compound; system; theory; total net spin on carbon atoms [electrons]; total net spin on cobalt atoms [electrons]; total net spin on silicon atoms [electrons]
4H-silicon carbide; Co interstitial (Co_i), 4H, q = +1, S = 1, approx. C3v; r²SCAN on HSE06 geometries; 0.26; 1.59; 0.15